Calculated properties

Fe3Co4Ge2 (iron cobalt germanide) [P-3m1], (01-13) face by RPBE => RPBE adsorption energy of H -0.566 eV, RPBE-calculated adsorption energy E_ads for CO -1.36 eV, E_ads(H) − E_ads(CO) (RPBE) 0.79 eV
Nd2CoRuSi2 (neodymium cobalt ruthenium silicide) [P-4m2], (001) face by RPBE => RPBE adsorption energy of H -0.053 eV, RPBE-calculated adsorption energy E_ads for CO -1.06 eV, E_ads(H) − E_ads(CO) (RPBE) 1.01 eV